Computed values

Compound; Space group; System; Functional; Longest distance from Cr to its first shell of neighbours [Å]; Strain normal to the (100) plane [%]
Nb4VCrC2N4; Cm, monoclinic; ε_biax = -1.5% in the (100) plane; r2SCAN meta-GGA; 2.157; 0.964